First-principles data

PBEsol gives C randomly substituted for Si in orthorhombic Si₂Ti in Fddd (6.2 per 100 lattice sites, or 9% of the Si sites) a typical C–C nearest-neighbor distance of 3.31 Å, a typical interatomic distance from carbon to the closest titanium atom of 2.29 Å, a typical interatomic distance from carbon to the closest silicon atom of 2.08 Å, a typical Ti–Ti nearest-neighbor distance of 3.01 Å, a typical interatomic distance from titanium to the closest silicon atom of 2.50 Å and a typical Si–Si nearest-neighbor distance of 2.49 Å.
PBEsol predicts that C atoms dispersed at random in the lattice interstices of orthorhombic NiSi in Pnma (12.0 per 100 lattice sites, begun on the site that a learned potential chose) (remark: the interstitials may not be on their most stable site; the lattice partly rebuilt itself on relaxing; a cell changed shape, which a film might not allow) has a typical C–C nearest-neighbor distance of 2.98 Å, a typical interatomic distance from carbon to the closest nickel atom of 1.96 Å, a typical interatomic distance from carbon to the closest silicon atom of 1.87 Å, a typical Ni–Ni nearest-neighbor distance of 2.51 Å, a typical interatomic distance from nickel to the closest silicon atom of 2.25 Å and a typical Si–Si nearest-neighbor distance of 2.65 Å.
PBEsol predicts that C atoms dispersed at random in the lattice interstices of cubic AlRu in Pm3̄m (2.8 per 100 lattice sites) has a typical C–C nearest-neighbor distance of 5.45 Å, a typical interatomic distance from carbon to the closest aluminum atom of 1.93 Å, a typical interatomic distance from carbon to the closest ruthenium atom of 2.02 Å, a typical Al–Al nearest-neighbor distance of 2.94 Å, a typical interatomic distance from aluminum to the closest ruthenium atom of 2.56 Å and a typical Ru–Ru nearest-neighbor distance of 2.93 Å.
PBEsol predicts that C atoms dispersed at random in the lattice interstices of cubic Mo in Im3̄m (12.0 per 100 lattice sites) has a typical C–C nearest-neighbor distance of 3.49 Å, a typical interatomic distance from carbon to the closest molybdenum atom of 1.99 Å and a typical Mo–Mo nearest-neighbor distance of 2.61 Å.